DFT results

DD-RSH-CAM predicts that C at an interstitial site in 2H-WS2 (space group P6_3/mmc) (remark: a lower state may be missing; this method missed its lab check on levels) has a zero-phonon transition energy for electron capture by the q = 0 defect of 0.90 eV, a relaxation energy E_rel (electron capture, initial charge 0) of 0.49 eV, a mean energy of the phonons coupled to electron capture by a center of charge 0 of 28 meV, a lower-bound estimate of the Huang–Rhys parameter S for electron trapping in charge state 0 of 17.8, a classical ΔE_b for nonradiative electron capture at charge 0 of 0.09 eV and a vertical emission energy for radiative electron capture by the 0 state of 0.41 eV.

r2SCAN+rVV10//rev-vdW-DF2 predicts that CO adlayer on the Rh(211) surface (cell cross-section 1.07 nm^2) (remark: the slab's lower magnetic state isn't used) has an average E_ads at 14.1 adsorbates/nm², negative for exothermic adsorption of -1.83 eV and an average E_ads at 15.0 adsorbates/nm², negative for exothermic adsorption of -1.70 eV.